Simulation summary

## Pd3Pb2Se2 (space group R-3m)
rev-vdW-DF2 results
density of states within about 0.4 eV of the Fermi level: 0.379 states/eV per atom

## Ti5WRu4 (space group P4/mmm), neutral missing tungsten atom (VW), supercell of 40 atoms
r²SCAN results
density of states within about 0.4 eV of the Fermi level: 0.454 states/eV per atom

## FePt3Ga (space group C2/c), (010)-oriented surface, 14.5 Å thick
HSE06 results
density of states within about 0.2 eV of the Fermi level: 0.340 states/eV per atom
spin polarisation near the Fermi level: -22.96 %
largest spin moment on one atom: 3.687 μB

## K6InTe4Cl (space group P6_3mc)
r²SCAN+D3(BJ)-ATM results
formation energy: -1.36 eV/atom